PET-OMat-S (machine-learned potential) predicts that the (010) surface of BaSrZn2O2S2 (Amm2) (3.9 Å film) has a surface energy of 0.39 J/m².

DFT-LDA gives 4H-cadmium diiodide a hole effective mass (harmonic mean over directions) of 0.636 m_0.

DFT (PBEsol) gives a Cl dopant on an O site (next to 1 Sn and 1 Zr) in tetragonal barium zirconium tin oxide (Ba2ZrSnO6) (P4/mmm) (1 in every 24 substituted) a cell parameter a of 5.981 Å, a lattice constant c of 4.174 Å, an average bond length at the dopant site (2 nearest neighbors) of 2.475 Å and a relative variation of the volume per atom of 4.424 %.

DFT (PBEsol) predicts that the (001) facet of orthorhombic MgCuAl2 intermetallic (Cmcm) (3.5 Å thin film) has a surface energy of 1.62 J/m².

DFT (PBEsol) gives the (010) facet of monoclinic ordered Sb2S1.5Te1.5 (C2/m) (4.1 Å thin film) a computed band gap Eg of 1.29 eV.

DFT (PBEsol) gives the (11-20) surface of GeSi2C2Sn (P3m1) (5.2 Å film) a density of states within about 0.2 eV of the Fermi energy of 0.309 states/eV per atom.

DFT (PBEsol) gives the (110) facet of tetragonal TaP (tantalum monophosphide) (I41md) (5.9 Å thin film) a work function Φ of 3.97 eV.

DFT (PBE) gives C54 TiGe2 (Fddd) a density of states within about 0.2 eV of the Fermi energy of 0.370 states/eV per atom.

DFT (PBEsol) predicts that the (11-20) facet of trigonal PdTeSe (P3m1) (9.8 Å thin film) has a density of states within about 0.2 eV of the Fermi energy of 0.336 states/eV per atom.

DFT-LDA predicts that triclinic beryllium silver gallium sulfide (BeAgGaS3) (P-1) has a S-wave velocity of the polycrystalline material of 2.275 km s⁻¹ and a ΘD (elastic) of 286.0 K.

WC gives NbNi3 (Pmmn) a density of states within about 0.2 eV of the Fermi energy of 0.676 states/eV per atom.

PBE0 predicts that MgZn3Si4O12 (C2) has a computed band gap Eg of 6.34 eV.

PET-OMat-S (machine-learned potential) predicts that monoclinic TaNb7C2N2 (Pm) has a Hill shear modulus of 88.74 GPa, an aggregate Young's modulus Y (VRH) of 234.3 GPa, a maximum zone-centre phonon frequency ω_max of the modelled cell of 640.3 cm-1, an E_mix (ref. Nb4CN and Ta4CN, both P21/m) of -0.266 meV atom⁻¹, a Voigt-Reuss-Hill Poisson ratio ν_VRH of 0.321 and an isotropic aggregate VP of 6.224 km s⁻¹.

r2SCAN meta-GGA predicts that a sheet of TiPtSe3Te (remark: doubtful: it includes the strain energy of another functional's geometry) has an E_f of -0.75 eV atom⁻¹.

DFT (PBE) gives the (11-20) facet of trigonal ordered Sc0.5Ga0.5N (P3m1) (10.2 Å thin film) an ionisation energy of 4.34 eV.

DFT (PBEsol) gives the (001) facet of stishovite (silicon(IV) oxide) (6.7 Å thin film) an E_vac − E_CBM of 4.48 eV. Measurements on SiO2 (phase not stated) find an electron affinity of 0.9 eV.